{"compound": "(3 1 0)-oriented LiMg4RhF12 surface", "space_group": "P2_12_12", "method": "r2SCAN", "CO adsorption energy with the functional used in this calculation [eV]": -2.66, "bond length of adsorbed CO [Å]": 1.129}
{"compound": "(1 0 0)-oriented CoSbSe surface", "space_group": "Pbca", "system": "slab: large", "method": "r²SCAN+rVV10", "CO adsorption energy with the functional used in this calculation [eV]": -1.90}
{"compound": "(01-12)-oriented LuYCl6 surface", "space_group": "R-3", "method": "r2SCAN", "CO adsorption energy with the functional used in this calculation [eV]": -0.63}